| crystal | space group | theory | result |
|---|---|---|---|
| Mg₄NbRh₅ | P4/m | DFT (r2SCAN) | average interband ε2 from 800 to 2500 nm 38.1; mean absorption cross section per unit volume of a small sphere in water at wavelengths from 700 to 1350 nm 5.9 μm² per μm³; mean absorption cross section per unit volume of a small sphere in water at wavelengths from 400 to 700 nm 13.6 μm² per μm³ |
| TiTaN₂ | P6₃/mmc | r²SCAN+rVV10 | cell volume per atom 10 Å^3/atom |
| In₅F₁₂(100) | Im3̄ | r²SCAN+rVV10 | surface energy σ 0.3 J/m2 |
| La2FeInO6 | C2/m | r²SCAN+U | largest atomic magnetic moment 4.00 Bohr magnetons; magnetisation μ0M 0.00 T; ferromagnetic stabilization energy relative to the lowest competing magnetic order -17 meV per magnetic atom |